1. Rb2SnP2 (space group Ibam): r²SCAN+rVV10 formation energy -0.48 eV per atom
2. Li5SbO5 (space group C2/c): r2SCAN meta-GGA formation energy -2.04 eV per atom
3. Mn3Ga2Al (space group P4/mmm): r2SCAN meta-GGA formation energy -0.26 eV per atom
4. Sc5GeS4 (space group I4/m): r2SCAN meta-GGA formation energy -1.91 eV per atom